DFT results

- diamond cubic Si [Fd-3m], Fe on a lattice site (Fe_Si), charge -1, spin 5/2, about Td symmetry, nucleus: Si with 4 Si at 2.34 to 2.36 Å, 3.86 Å from the atom with the most spin, mean of 12 alike: DFT-HSE06 Voronoi spin population of the atom 0.027 electrons, l = 0 projected spin population in the atom's PAW sphere 0.002 electrons, integrated p spin density inside the atomic PAW sphere 0.007 electrons, integrated d spin density inside the atomic PAW sphere 0.002 electrons
- β-N₄Si₃, Y substituting for Si (Y_Si), charge 0, spin 1/2, about Cs symmetry, nucleus: Si with 4 N at 1.73 to 1.75 Å, 3.32 Å from the atom with the most spin, mean of 4 alike: PBEsol on HSE06 geometries Voronoi spin population of the atom 0.001 electrons
- monoclinic HfO₂ [P2₁/c], N–Mg defect pair (N_O–Mg_Hf), charge +2, spin 1/2, on the O site with 3 Hf at a mean 2.08 Å, about C1 symmetry, nucleus: Hf with 7 O at 2.03 to 2.44 Å, 3.51 Å from the atom with the most spin: PBEsol on HSE06 geometries Voronoi spin population of the atom 0.004 electrons
- 4H-CSi, vacancy–F defect pair (V_Si–F_C), 4H polytype, charge +1, spin 1, on the hexagonal site of Si and the quasi-cubic site of C, about Cs symmetry, nucleus: F with 2 Si at 1.88 Å, part of the defect, 3.27 Å from the atom with the most spin: PBEsol on HSE06 geometries Voronoi spin population of the atom 0.007 electrons